DFT results

MACE-MPA-0 (machine-learned potential) predicts that Co$_{2}$Ni$_{2}$GePb [No. 99] has a formation energy from the elements of 0.2 eV atom⁻¹.
HISS gives MgCd$_{5}$S$_{2}$Te$_{4}$ [No. 156] (at 6 GPa) a lowest optical phonon frequency at Γ (imaginary shown as negative) of 13.73 1/cm.
MACE-MPA-0+D3(BJ) (machine-learned potential) gives Mg$_{3}$Sc$_{2}$O$_{6}$ [No. 160] a Voigt–Reuss–Hill shear modulus of 48.34 GPa, a Hill-averaged Young's modulus of 129.6 GPa, a stiffness matrix element C11 of 217.7 GPa, a stiffness matrix element C12 of 138.3 GPa, a stiffness matrix element C13 of 77.20 GPa and a stiffness matrix element C33 of 205.6 GPa.
PBEsol+DMFT gives PtNiSi [No. 131] a largest persistent d-electron local moment in the paramagnet of 0.047 Bohr magnetons, a max. instantaneous d moment of 0.983 Bohr magnetons and a quasiparticle mass enhancement of 1.139.
PBE0-1/3 gives SrSnSeO$_{6}$ [No. 149] a calculated minimum direct band gap of 6.225 eV, a Voigt–Reuss–Hill shear modulus of 54.05 GPa, a Hill-averaged Young's modulus of 139.6 GPa, a stiffness matrix element C11 of 260.0 GPa, a stiffness matrix element C12 of 123.0 GPa and a stiffness matrix element C13 of 53.51 GPa.
r2SCAN predicts that Ta$_{4}$NiPd$_{5}$ [No. 65] has an atomic volume of 15 Å^3/atom.
HSE06 predicts that AlSiTe [No. 166] ([1$\bar{1}$00], [0001] shear strain component = +1.5%) has a calculated minimum direct band gap of 1.952 eV.
r2SCAN gives SrCdBiF [No. 129] (+1% [110] uniaxial strain) (remark: without LO-TO splitting) a highest-frequency Γ mode without LO–TO splitting of 222 1/cm.
PET-OMAD-S (machine-learned potential) predicts that zinc-blende CdS [F-43m] (+2% uniaxial strain along [001], other dimensions held) has an energy difference ΔE with respect to the unstrained lattice of 2.265 meV per atom and a uniaxial stress (+ tensile, − compressive) of 1.444 GPa.
HSE06 gives Ni$_{4}$Zn$_{3}$Al [No. 139] (at 7.5 GPa) an atomic volume of 11 Å^3/atom.
r2SCAN predicts that ZrRu$_{4}$Zn$_{2}$Ge [No. 123] has a formation energy from the elements of -0.3 eV atom⁻¹.
r2SCAN+rVV10 predicts that ordered Sn$_{0.25}$Ge$_{0.75}$S [No. 6] ((001) in-plane biaxial strain of -1.2%) has a lattice parameter a of 4.379 Å, a b of 3.650 Å, a unit cell dimension c of 10.78 Å, a density of 4.482 g/cc, an average nearest-neighbor distance ⟨d$_{NN}$⟩ of 2.447 Å and a shortest Sn–X distance (X in the first shell) of 2.599 Å.